When double perovskite Ba2MgWO6 in Fm-3m is calculated with r²SCAN+rVV10, the modulus of elasticity in shear is 86 GPa and the E-modulus is 215 GPa. We ran r²SCAN+rVV10 on tetragonal FeCd3Zn4Sn8Sb16 in I-4, no. 82 and found that its modulus of elasticity in shear is 22 GPa and its E-modulus is 58 GPa. When trigonal BaNi2F6 in P-31m, no. 162 is calculated with r²SCAN+U, the modulus of elasticity in shear is 24 GPa and the E-modulus is 64 GPa. We ran r²SCAN on HoRuGe in Pnma and found that its modulus of elasticity in shear is 52 GPa and its E-modulus is 139 GPa. When orthorhombic ScNiRh in Imma, no. 74 is calculated with r²SCAN, the modulus of elasticity in shear is 66 GPa and the E-modulus is 175 GPa. When VTe7S8O32 in P1 is calculated with r²SCAN, the modulus of elasticity in shear is 24 GPa and the E-modulus is 57 GPa. We ran r²SCAN on Mg2Cu3Zn in R-3m and found that its modulus of elasticity in shear is 44 GPa and its E-modulus is 116 GPa. When triclinic NaCa8SmTi10Si10O50 in P1, no. 1 is calculated with r²SCAN+U, the modulus of elasticity in shear is 71 GPa and the E-modulus is 181 GPa.